First-principles data

Within PBE, indium on the lead site in ordered PbZr0.5Ti0.5O3 (#99) (1 out of 6) is found to have a net μ_spin per cell of 1 Bohr magnetons and a largest single-site spin moment (m_max) of 0.171 Bohr magnetons.

Within r2SCAN, ordered In0.875Al0.125N (#111) is found to have a unit-cell parameter a of 4.921 angstrom and a unit cell dimension c of 9.832 angstrom.

The (100) surface of OsS2 (Pnnm) (4.5 Å film) was studied in LDA, where its WF equals 5.26 eV.

Within SevenNet-0+D3(BJ) (machine-learned potential), a neutral P-on-As antisite in In2AlGaP3As (Amm2) (32-atom cell, from the pure elements) is found to have a formation energy E_f of -0.12 eV.

Within PBEsol+D3(BJ), a (11-20)-oriented ordered Mg0.2Cd0.6Zn0.2Te surface (#160) (slab thickness = 4.5 Å) (remark: doubtful: it includes the strain energy of another functional's geometry) is found to have a surface energy σ of 0.50 J/m^2.

In6Se5S (#8) was studied in PBE+D3(BJ), where its calculated band-gap energy equals 0.38 eV.

A free-standing 2D crystal of TaTi2Se6 was studied in LDA, where its DOS within ~0.4 eV of E_F equals 0.489 states/eV per atom.

RhCo (#12) was studied in PBEsol, where its unit-cell parameter a equals 9.409 angstrom, its lattice parameter b equals 2.622 angstrom, its unit cell dimension c equals 4.461 angstrom, its ρ_calc equals 11.04 g/cm3, its average nearest-neighbor distance equals 2.529 angstrom and its lattice parameter β (conventional cell) equals 117.8 °.